Calculations on W<sub>5</sub>VN<sub>6</sub> (P3m1) with SCAN (remark: doubtful: it includes the strain energy of another functional's geometry) yield a formation energy of -0.2 eV/atom. With PET-OMAD-S (machine-learned potential), we obtain for a two-dimensional (2D) nanosheet of SnSeTe (remark: doubtful: it includes the strain energy of another functional's geometry) a formation energy of -0.2 eV/atom. Calculations on C<sub>2</sub>H<sub>10</sub>N<sub>2</sub>OSe<sub>3</sub>W (P2<sub>1</sub>/c) with rVV10 yield a formation energy of -0.4 eV/atom. With r2SCAN, we obtain for Ga<sub>3</sub>Al<sub>2</sub>P<sub>4</sub>As (R3m) a formation energy of -0.6 eV/atom. Calculations on Nb<sub>2</sub>RuIrO<sub>8</sub> (Imm2) with r2SCAN yield a formation energy of -2.1 eV/atom. With vdW-DF3-opt2, we obtain for Sc<sub>4</sub>TeS<sub>2</sub> (Cmcm) (remark: doubtful: it includes the strain energy of another functional's geometry) a formation energy of -1.6 eV/atom. Calculations on La<sub>3</sub>Al<sub>15</sub>Ge<sub>5</sub>O<sub>37</sub> (Cc) with r²SCAN+D3(BJ) (remark: doubtful: the cell isn't fully relaxed) yield a formation energy of -2.9 eV/atom. With SCAN, we obtain for ZrSiC<sub>2</sub> (R3m) (remark: doubtful: it includes the strain energy of another functional's geometry) a formation energy of 0.3 eV/atom.